At the PBEsol+D3(BJ) level, Ca2SiTe2Se2 (Cmmm) (remark: doubtful: it includes the strain energy of another functional's geometry) shows an energy of mixing from Ca2SiSe4 and Ca2SiTe4 in the Cmmm structure of 60.86 meV/atom.